DFT results

rhombohedral MnAl2Sb2(PO4)6 (#148) was studied in r2SCAN+U, where its electrons per atom (filled shells, Sb 5p) equals 1.1, its band centre from the valence band top (filled shells, Sb 5p) equals -7.11 eV, its electrons per atom (filled shells, P 3p) equals 1.1, its band centre from the valence band top (filled shells, P 3p) equals -5.52 eV, its electrons per atom (filled shells, O 2p) equals 5.1 and its band centre from the valence band top (filled shells, O 2p) equals -3.17 eV.

orthorhombic LiTlThTe3 (#63) was studied in r2SCAN+rVV10, where its electrons per atom (filled shells, Te 5s) equals 1.7, its band centre from the valence band top (filled shells, Te 5s) equals -10.05 eV, its electrons per atom (filled shells, Te 5p) equals 4.5 and its band centre from the valence band top (filled shells, Te 5p) equals -1.59 eV.

Within r2SCAN+rVV10, triclinic C12H14MoO3Si (#2) is found to have an electrons per atom (filled shells, Mo 4d) of 5.2, a band centre from the valence band top (filled shells, Mo 4d) of -1.66 eV, an electrons per atom (filled shells, H 1s) of 0.6, a band centre from the valence band top (filled shells, H 1s) of -5.17 eV, an electrons per atom (filled shells, Si 3p) of 1.5 and a band centre from the valence band top (filled shells, Si 3p) of -3.08 eV.

Within r2SCAN, trigonal Sr6Rh2Ag (#162) is found to have an electrons per atom (filled shells, Rh 4d) of 9.2, a band centre from the Fermi level (filled shells, Rh 4d) of -1.49 eV, an electrons per atom (filled shells, Ag 4d) of 9.9 and a band centre from the Fermi level (filled shells, Ag 4d) of -4.99 eV.

Within r2SCAN, monoclinic YSc2HfAs4 (#10) is found to have an electrons per atom (filled shells, As 4p) of 4.0 and a band centre from the Fermi level (filled shells, As 4p) of -3.34 eV.

rhombohedral Th2Fe7 (R-3m) was studied in r2SCAN, where its electrons per atom (filled shells, Th 6d) equals 3.2, its band centre from the Fermi level (filled shells, Th 6d) equals -2.66 eV, its electrons per atom (filled shells, Th 5f) equals 0.6, its band centre from the Fermi level (filled shells, Th 5f) equals -1.64 eV, its electrons per atom (filled shells, Fe 3d) equals 6.7 and its band centre from the Fermi level (filled shells, Fe 3d) equals -2.56 eV.

Within r2SCAN, monoclinic Hf3Zn4Ga2 (#12) is found to have an electrons per atom (filled shells, Hf 5d) of 3.5, a band centre from the Fermi level (filled shells, Hf 5d) of -2.24 eV, an electrons per atom (filled shells, Zn 3d) of 9.9, a band centre from the Fermi level (filled shells, Zn 3d) of -7.60 eV, an electrons per atom (filled shells, Ga 4s) of 1.2 and a band centre from the Fermi level (filled shells, Ga 4s) of -7.33 eV.

BaSrZn2O2Se2 (P3m1) was studied in r2SCAN, where its electrons per atom (filled shells, Ba 5p) equals 5.8, its band centre from the valence band top (filled shells, Ba 5p) equals -11.00 eV, its electrons per atom (filled shells, Zn 3d) equals 10, its band centre from the valence band top (filled shells, Zn 3d) equals -5.68 eV, its electrons per atom (filled shells, O 2p) equals 5.4 and its band centre from the valence band top (filled shells, O 2p) equals -1.50 eV.

Sr2InGeSe5 (Cmc21) was studied in r2SCAN+rVV10, where its electrons per atom (filled shells, Se 4p) equals 4.8 and its band centre from the Fermi level (filled shells, Se 4p) equals -3.38 eV.

Within r2SCAN, orthorhombic SrCr6Ge6 (#38) is found to have an electrons per atom (filled shells, Cr 3d) of 5.0, a band centre from the Fermi level (filled shells, Cr 3d) of -2.25 eV, an electrons per atom (filled shells, Ge 4s) of 1.5, a band centre from the Fermi level (filled shells, Ge 4s) of -8.80 eV, an electrons per atom (filled shells, Ge 4p) of 3.0 and a band centre from the Fermi level (filled shells, Ge 4p) of -3.15 eV.

Within r2SCAN, cubic Yb2Ti2O7 (#227) is found to have an electrons per atom (filled shells, O 2p) of 4.9 and a band centre from the valence band top (filled shells, O 2p) of -2.62 eV.

Within r2SCAN, Pb3IrO7 (Cmcm) is found to have an electrons per atom (filled shells, O 2p) of 4.8 and a band centre from the valence band top (filled shells, O 2p) of -3.68 eV.

cubic LiGdRhSb (#216) was studied in r2SCAN, where its electrons per atom (filled shells, Sb 5s) equals 1.5, its band centre from the valence band top (filled shells, Sb 5s) equals -9.95 eV, its electrons per atom (filled shells, Sb 5p) equals 3.7 and its band centre from the valence band top (filled shells, Sb 5p) equals -3.35 eV.

Within r2SCAN, tetragonal Nb2MoCo (#123) is found to have an electrons per atom (filled shells, Nb 4d) of 4.2, a band centre from the Fermi level (filled shells, Nb 4d) of -2.40 eV, an electrons per atom (filled shells, Mo 4d) of 5.3, a band centre from the Fermi level (filled shells, Mo 4d) of -2.29 eV, an electrons per atom (filled shells, Co 3d) of 7.7 and a band centre from the Fermi level (filled shells, Co 3d) of -2.49 eV.

SrSnS3 (R-3) was studied in r2SCAN+rVV10, where its electrons per atom (filled shells, Sn 5s) equals 1.2, its band centre from the valence band top (filled shells, Sn 5s) equals -7.48 eV, its electrons per atom (filled shells, Sn 5p) equals 2.0, its electrons per atom (filled shells, S 3p) equals 4.9 and its band centre from the valence band top (filled shells, S 3p) equals -1.50 eV.

tetragonal W4Cr (#87) was studied in r2SCAN, where its electrons per atom (filled shells, W 5d) equals 4.9, its band centre from the Fermi level (filled shells, W 5d) equals -3.20 eV, its electrons per atom (filled shells, Cr 3d) equals 5.2 and its band centre from the Fermi level (filled shells, Cr 3d) equals -2.32 eV.

Within r2SCAN+rVV10, W2MoS6 (P-6m2) is found to have an electrons per atom (filled shells, W 5d) of 4.9, an electrons per atom (filled shells, Mo 4d) of 5.1, a band centre from the valence band top (filled shells, Mo 4d) of -3.73 eV, an electrons per atom (filled shells, S 3p) of 4.3 and a band centre from the valence band top (filled shells, S 3p) of -4.05 eV.

tetragonal MgRhGe4 (#140) was studied in r2SCAN, where its electrons per atom (filled shells, Rh 4d) equals 8.4, its band centre from the Fermi level (filled shells, Rh 4d) equals -3.68 eV, its electrons per atom (filled shells, Ge 4s) equals 1.6, its band centre from the Fermi level (filled shells, Ge 4s) equals -8.51 eV, its electrons per atom (filled shells, Ge 4p) equals 2.7 and its band centre from the Fermi level (filled shells, Ge 4p) equals -3.98 eV.

Within r2SCAN, Li3B7O12 (P-1) is found to have an electrons per atom (filled shells, B 2p) of 1.1, a band centre from the valence band top (filled shells, B 2p) of -5.25 eV, an electrons per atom (filled shells, O 2p) of 5.0 and a band centre from the valence band top (filled shells, O 2p) of -3.23 eV.

monoclinic CaCrGe2O6 (#14) was studied in r2SCAN+U, where its electrons per atom (filled shells, O 2p) equals 5.1 and its band centre from the valence band top (filled shells, O 2p) equals -5.37 eV.

Within r2SCAN, CaTi3Bi4 (Fmmm) is found to have an electrons per atom (filled shells, Ti 3d) of 3.0, a band centre from the Fermi level (filled shells, Ti 3d) of -1.33 eV, an electrons per atom (filled shells, Bi 6s) of 1.8, a band centre from the Fermi level (filled shells, Bi 6s) of -11.09 eV, an electrons per atom (filled shells, Bi 6p) of 3.7 and a band centre from the Fermi level (filled shells, Bi 6p) of -2.78 eV.

triclinic C28H28N2Ni2O14 (#2) was studied in r2SCAN+rVV10, where its electrons per atom (filled shells, N 2p) equals 3.6, its band centre from the valence band top (filled shells, N 2p) equals -5.08 eV, its electrons per atom (filled shells, H 1s) equals 0.6, its band centre from the valence band top (filled shells, H 1s) equals -6.35 eV, its electrons per atom (filled shells, Ni 3d) equals 8.2 and its band centre from the valence band top (filled shells, Ni 3d) equals -1.14 eV.

Within r2SCAN+rVV10, Ba4Se3S (Pmmm) is found to have an electrons per atom (filled shells, Ba 5p) of 6.0, a band centre from the valence band top (filled shells, Ba 5p) of -11.85 eV, an electrons per atom (filled shells, Se 4p) of 5.5, a band centre from the valence band top (filled shells, Se 4p) of -0.81 eV, an electrons per atom (filled shells, S 3p) of 5.5 and a band centre from the valence band top (filled shells, S 3p) of -0.91 eV.

LaYInSn (Amm2) was studied in r2SCAN, where its electrons per atom (filled shells, La 5d) equals 2.2, its band centre from the Fermi level (filled shells, La 5d) equals -1.63 eV, its electrons per atom (filled shells, La 4f) equals 0.1, its band centre from the Fermi level (filled shells, La 4f) equals -1.33 eV, its electrons per atom (filled shells, Y 4d) equals 1.8 and its band centre from the Fermi level (filled shells, Y 4d) equals -1.57 eV.